compound	space group	theory	ΔEf [eV atom⁻¹]
LaNi2Ga	P63/mmc	PBEsol	-0.51